Mn3MoN4 (Amm2) | r²SCAN | atomic volume 10 A^3/atom
PdB3 (P-1) | r²SCAN | atomic volume 9 A^3/atom
Li2Lu3Si3 (Cmcm) | r²SCAN | atomic volume 19 A^3/atom
Sn2O4Se (P2/m) | r²SCAN+rVV10 | atomic volume 14 A^3/atom
Ni3Te5 (C2/m) | r²SCAN+rVV10 | atomic volume 21 A^3/atom
Sr2NiRhO6 (Fm-3m) | r²SCAN+U | atomic volume 12 A^3/atom
Ti3NbAs5 (Cc) | r²SCAN+rVV10 | atomic volume 19 A^3/atom
ScB3O6 (R3) | r²SCAN | atomic volume 8 A^3/atom